Computed values

According to DFT (r2SCAN), orthorhombic Ce$_{2}$Ru$_{2}$In in Cmmm, orthorhombic has a density of 8.92 g/cm³, an energy above competing phases of 84 meV/atom, a cohesive energy of 5.08 eV/atom and a states at Fermi level of 0.92 per eV per atom.

At the DFT (r2SCAN) level, hexagonal Zr$_{6}$MnBi$_{2}$ in P$\bar{6}$2m, hexagonal shows a volume of 22.7 Å³ per atom.

At the r²SCAN+DMFT at 600 K with a fixed double counting, paramagnetic level, orthorhombic HfTa$_{2}$C$_{3}$ in Immm, orthorhombic shows a paramagnet's gap by DMFT of 0.0 eV, a mass enhancement by DMFT of 1.03, a largest instantaneous local moment along one axis by DMFT of 1.60 μB and a paramagnet's largest lasting local moment along one axis by DMFT of 0.06 μB.

At the DFT (r2SCAN) level, tetragonal V$_{4}$AlSn in P4/mmm, tetragonal shows a volume of 15.3 Å³ per atom.

At the r²SCAN+rVV10 level, Be2SiO4 in R-3 shows a formation energy of -3.06 eV per atom. In the lab, it shows a formation enthalpy of -2145.6 kJ/mol, or -3.1768 eV/atom (298 K).

At the hybrid DFT (HSE06) level, trigonal K$_{2}$Al$_{2}$Sb$_{2}$O$_{7}$ in P$\bar{3}$m1, trigonal shows a theoretical band gap of 4.52 eV.

At the PBEsol+DMFT at 600 K with a fixed double counting level, Ti5TaCo4 in P4/mmm shows a magnetic ions' share of the states at the poorer edge of the gap by DMFT, taken as 0 if there is no gap or a wide band sets it of 0.00 %.

At the DFT (r2SCAN) level, orthorhombic Ti$_{3}$Os in Immm, orthorhombic shows a shear modulus of 90 GPa and a Young's modulus of 228 GPa.